formula	system	theory	remark	In 1s binding energy shift in the initial-state approximation, relative to the In mean in the pristine film [eV]	initial-state ΔBE(In 1s) vs. the same atom without the defect [eV]
In-Ga-Zn oxide (amorphous, 3:2:1 metal atomic ratio)	In atom (bonded to 5 O; to 6 O without the defect; 2.94 Å from the defect) at interstitial H (charge -1; as a hydroxyl; nearest metals Ga at 2.3 Å, In at 2.5 Å, Ga at 2.5 Å, In at 2.6 Å and In at 2.9 Å)	r2SCAN	not checked against measurements; a learned potential made the glass; metals trap two of the electrons, and in HSE06 such forms are almost never as stable as charge +1; includes a lasting rearrangement of the glass; without the cell's charged background, about 0.2 eV higher per unit of positive charge; with the core hole its sign may differ	0.17	0.26
a-In-Zn-O (cation ratio In:Zn = 2:1)	In atom (bonded to 5 O; 2.68 Å from the defect) at an O vacancy holding one H (charge +1; as H on metal; the missing O was bonded to 3 In and 1 Zn; nearest metals In at 2.0 Å, Zn at 2.2 Å, In at 2.2 Å, In at 2.7 Å and Zn at 3.3 Å)	r2SCAN	not checked against measurements; a learned potential made the glass; without the cell's charged background, about 0.2 eV higher per unit of positive charge; with the core hole its sign may differ	0.40	0.07
In-Ga-Zn oxide (amorphous, 3:1:1 metal atomic ratio)	In atom (bonded to 5 O; 3.69 Å from the defect) at an O vacancy with one H 4.0 Å away (charge -1; as H on metal; the missing O was bonded to 2 In and 2 Zn; the metals nearest to the vacant site are Ga at 1.6 Å, In at 1.6 Å, Zn at 2.1 Å, Ga at 3.2 Å and Zn at 3.4 Å)	r2SCAN	not checked against measurements; a learned potential made the glass; it may ionize in a larger cell; metals trap two of the electrons, and in HSE06 such forms are almost never as stable as charge +1; without the cell's charged background, about 0.2 eV higher per unit of positive charge; with the core hole its sign may differ	0.30	-0.15
amorphous In-Ga-Zn oxide (In:Ga:Zn = 4:1:1)	In atom (bonded to 6 O; to 7 O without the defect; 2.55 Å from the defect) at an O vacancy (charge +2; the missing O was bonded to 4 In; nearest metals In at 2.0 Å, In at 2.6 Å, In at 2.6 Å, In at 2.7 Å and In at 3.6 Å)	r2SCAN	not checked against measurements; a learned potential made the glass; includes a lasting rearrangement of the glass; without the cell's charged background, about 0.2 eV higher per unit of positive charge; with the core hole its sign may differ	-0.06	0.08
amorphous In-Zn oxide (In:Zn = 1:2)	In atom (bonded to 6 O; 2.56 Å from the defect) at interstitial H (charge -1; as a hydroxyl; nearest metals Zn at 2.3 Å, Zn at 2.5 Å, In at 2.6 Å, In at 2.6 Å and In at 2.8 Å)	r2SCAN	not checked against measurements; a learned potential made the glass; it may ionize in a larger cell; metals trap two of the electrons, and in HSE06 such forms are almost never as stable as charge +1; includes a lasting rearrangement of the glass; without the cell's charged background, about 0.2 eV higher per unit of positive charge; with the core hole its sign may differ	-0.17	-0.04
amorphous InGaZnO4 of low density (5.53 g/cm³)	In atom (bonded to 4 O; to 5 O without the defect; 2.79 Å from the defect) at an O vacancy holding two H (charge 0; as two H on metals; the missing O was bonded to 3 In and 1 Ga; nearest metals Ga at 1.9 Å, In at 2.3 Å, In at 2.4 Å, In at 2.8 Å and Zn at 3.3 Å)	r2SCAN	not checked against measurements; a learned potential made the glass; includes a lasting rearrangement of the glass; with the core hole its sign may differ	0.22	0.10
In₂O₃ (amorphous)	In atom (bonded to 6 O; 3.91 Å from the defect) at interstitial H (charge -1; as H on metal; nearest metals In at 2.0 Å, In at 2.1 Å, In at 2.4 Å, In at 2.8 Å and In at 3.3 Å)	r2SCAN	not checked against measurements; a learned potential made the glass; usually not the lowest form at this charge; without the cell's charged background, about 0.2 eV higher per unit of positive charge; with the core hole its sign may differ	0.23	0.00
amorphous In-Ga-Zn oxide (In:Ga:Zn = 5:1:3)	In atom (bonded to 5 O; 3.43 Å from the defect) at an O vacancy holding two H (charge 0; as two H on metals; the missing O was bonded to 2 In and 2 Zn; nearest metals In at 2.1 Å, Zn at 2.3 Å, In at 2.4 Å, Zn at 2.6 Å and Zn at 3.7 Å)	r2SCAN	not checked against measurements; a learned potential made the glass; with the core hole its sign may differ	0.11	-0.05
a-In-Zn-O (cation ratio In:Zn = 1:1)	In atom (bonded to 5 O; 3.88 Å from the defect) at an O vacancy (charge +2; the missing O was bonded to 2 In and 2 Zn; nearest metals In at 2.4 Å, In at 2.7 Å, Zn at 2.7 Å, Zn at 2.7 Å and Zn at 2.7 Å)	r2SCAN	not checked against measurements; a learned potential made the glass; without the cell's charged background, about 0.2 eV higher per unit of positive charge; with the core hole its sign may differ	0.21	0.00
amorphous In-Zn oxide (In:Zn = 5:1)	In atom (bonded to 5 O; 3.26 Å from the defect) at interstitial H (charge -1; as H on metal; nearest metals In at 1.7 Å, In at 2.5 Å, In at 3.1 Å, In at 3.3 Å and In at 3.4 Å)	r2SCAN	not checked against measurements; a learned potential made the glass; usually not the lowest form at this charge; includes a lasting rearrangement of the glass; without the cell's charged background, about 0.2 eV higher per unit of positive charge; with the core hole its sign may differ	0.28	-0.13
amorphous In-Ga-Zn oxide (In:Ga:Zn = 10:1:1)	In atom (bonded to 5 O and 1 H; to 6 O without the defect; 2.12 Å from the defect) at an O vacancy with one H 3.1 Å away (charge -1; as H on metal; the missing O was bonded to 4 In; the metals nearest to the vacant site are In at 1.7 Å, In at 1.9 Å, In at 2.2 Å, In at 3.1 Å and In at 3.7 Å)	r2SCAN	not checked against measurements; a learned potential made the glass; it may ionize in a larger cell; metals trap two of the electrons, and in HSE06 such forms are almost never as stable as charge +1; without the cell's charged background, about 0.2 eV higher per unit of positive charge; with the core hole its sign may differ	0.27	0.41
a-In-Ga-O (cation ratio In:Ga = 1:1)	In atom (bonded to 5 O; 3.89 Å from the defect) at interstitial H (charge +1; as a hydroxyl; nearest metals Ga at 2.3 Å, Ga at 2.4 Å, Ga at 2.7 Å, Ga at 2.8 Å and In at 2.9 Å)	r2SCAN	not checked against measurements; a learned potential made the glass; without the cell's charged background, about 0.2 eV higher per unit of positive charge; with the core hole its sign may differ	-0.33	0.09
a-In-Ga-O (cation ratio In:Ga = 2:1)	In atom (bonded to 6 O; 2.84 Å from the defect) at interstitial H (charge +1; as a hydroxyl; nearest metals Ga at 2.6 Å, In at 2.7 Å, In at 2.8 Å, In at 2.8 Å and Ga at 3.1 Å)	r2SCAN	not checked against measurements; a learned potential made the glass; without the cell's charged background, about 0.2 eV higher per unit of positive charge; with the core hole its sign may differ	-0.07	0.36
In-Ga-Zn oxide (amorphous, 2:1:2 metal atomic ratio)	In atom (bonded to 6 O; to 5 O without the defect; 2.70 Å from the defect) at interstitial H (charge -1; as a hydroxyl; nearest metals Zn at 2.6 Å, Zn at 2.7 Å, In at 2.7 Å, Ga at 3.0 Å and Zn at 3.2 Å)	r2SCAN	not checked against measurements; a learned potential made the glass; it may ionize in a larger cell; metals trap two of the electrons, and in HSE06 such forms are almost never as stable as charge +1; includes a lasting rearrangement of the glass; without the cell's charged background, about 0.2 eV higher per unit of positive charge; with the core hole its sign may differ	-0.14	-0.30
In-Ga-Zn oxide (amorphous, 2:3:1 metal atomic ratio)	In atom (bonded to 5 O; 1.96 Å from the defect) at an O vacancy (charge +2; the missing O was bonded to 4 In; nearest metals In at 2.0 Å, In at 2.3 Å, In at 2.3 Å, In at 2.4 Å and Ga at 3.8 Å)	r2SCAN	not checked against measurements; a learned potential made the glass; includes a lasting rearrangement of the glass; without the cell's charged background, about 0.2 eV higher per unit of positive charge; with the core hole its sign may differ	0.22	-0.17
In-Ga-Zn oxide (amorphous, 4:2:3 metal atomic ratio)	In atom (bonded to 5 O; 2.95 Å from the defect) at an O vacancy holding one H (charge -1; as H on metal; the missing O was bonded to 1 In, 1 Ga and 2 Zn; nearest metals Ga at 1.7 Å, Zn at 1.9 Å, Zn at 1.9 Å, In at 2.6 Å and Ga at 3.2 Å)	r2SCAN	not checked against measurements; a learned potential made the glass; metals trap two of the electrons, and in HSE06 such forms are almost never as stable as charge +1; without the cell's charged background, about 0.2 eV higher per unit of positive charge; with the core hole its sign may differ	0.15	0.02
In-Ga-Zn oxide (amorphous, 3:1:2 metal atomic ratio)	In atom (with a share of the trapped electrons; neighbours O at 2.18, 2.24 and 2.33 Å; nearest metal Zn at 3.04 Å; 1.95 Å from the defect) at an O vacancy holding one H (charge -1; as H on metal; the missing O was bonded to 3 In; nearest metals In at 1.9 Å, In at 2.2 Å, In at 2.2 Å, Zn at 3.5 Å and Zn at 3.5 Å)	r2SCAN	not checked against measurements; a learned potential made the glass; it may ionize in a larger cell; metals trap two of the electrons, and in HSE06 such forms are almost never as stable as charge +1; includes a lasting rearrangement of the glass; without the cell's charged background, about 0.2 eV higher per unit of positive charge; with the core hole its sign may differ	-0.02	-0.17
In-Ga-Zn oxide (amorphous, 1:1:2 metal atomic ratio)	In atom (with a share of the trapped electrons; neighbours O at 2.10, 2.19, 2.20 and 2.30 Å; nearest metal Zn at 2.87 Å; 1.86 Å from the defect) at an O vacancy (charge 0; the missing O was bonded to 1 In, 1 Ga and 2 Zn; nearest metals Zn at 1.8 Å, In at 1.9 Å, Zn at 1.9 Å, Ga at 2.5 Å and Zn at 3.4 Å)	r2SCAN	not checked against measurements; a learned potential made the glass; with the core hole its sign may differ	0.55	0.26
In-Ga-Zn oxide (amorphous, 1:4:1 metal atomic ratio)	In atom (bonded to 5 O; 3.48 Å from the defect) at an O vacancy holding one H (charge +1; as H on metal; the missing O was bonded to 1 In and 2 Ga; nearest metals Ga at 2.1 Å, In at 2.5 Å, Ga at 2.6 Å, Ga at 3.2 Å and Ga at 3.4 Å)	r2SCAN	not checked against measurements; a learned potential made the glass; without the cell's charged background, about 0.2 eV higher per unit of positive charge; with the core hole its sign may differ	-0.30	0.06
a-In-Ga-O (cation ratio In:Ga = 1:2)	In atom (bonded to 6 O; to 5 O without the defect; 2.96 Å from the defect) at interstitial H (charge -1; as a hydroxyl; nearest metals In at 2.5 Å, In at 2.5 Å, Ga at 2.5 Å, Ga at 2.6 Å and In at 2.6 Å)	r2SCAN	not checked against measurements; a learned potential made the glass; metals trap two of the electrons, and in HSE06 such forms are almost never as stable as charge +1; without the cell's charged background, about 0.2 eV higher per unit of positive charge; with the core hole its sign may differ	0.36	0.05
In-Ga-Zn oxide (amorphous, 2:1:3 metal atomic ratio)	In atom (bonded to 6 O; 3.17 Å from the defect) at interstitial H (charge +1; as a hydroxyl; nearest metals Ga at 2.4 Å, In at 2.5 Å, Zn at 2.6 Å, Zn at 2.7 Å and In at 3.2 Å)	r2SCAN	not checked against measurements; a learned potential made the glass; includes a lasting rearrangement of the glass; without the cell's charged background, about 0.2 eV higher per unit of positive charge; with the core hole its sign may differ	0.03	-0.07
In-Ga-Zn oxide (amorphous, 1:3:6 metal atomic ratio)	In atom (bonded to 5 O; to 6 O without the defect; 2.45 Å from the defect) at an O vacancy holding one H (charge +1; as H on metal; the missing O was bonded to 1 In, 1 Ga and 2 Zn; nearest metals Zn at 1.9 Å, Zn at 2.0 Å, Ga at 2.4 Å, In at 2.4 Å and Zn at 2.9 Å)	r2SCAN	not checked against measurements; a learned potential made the glass; without the cell's charged background, about 0.2 eV higher per unit of positive charge; with the core hole its sign may differ	0.59	0.41
a-In-Ga-O (cation ratio In:Ga = 3:1)	In atom (bonded to 5 O; to 6 O without the defect; 2.33 Å from the defect) at interstitial H (charge -1; as a hydroxyl; nearest metals In at 2.3 Å, In at 2.4 Å, In at 2.7 Å, In at 2.9 Å and In at 2.9 Å)	r2SCAN	not checked against measurements; a learned potential made the glass; metals trap two of the electrons, and in HSE06 such forms are almost never as stable as charge +1; without the cell's charged background, about 0.2 eV higher per unit of positive charge; with the core hole its sign may differ	0.28	-0.18
amorphous In-Ga-Zn oxide (In:Ga:Zn = 5:1:6)	In atom (bonded to 5 O; to 6 O without the defect; 2.39 Å from the defect) at an O vacancy (charge 0; the missing O was bonded to 2 In and 2 Zn; nearest metals In at 1.7 Å, Zn at 1.7 Å, In at 2.4 Å, Zn at 2.7 Å and Zn at 3.1 Å)	r2SCAN	not checked against measurements; a learned potential made the glass; with the core hole its sign may differ	0.17	0.17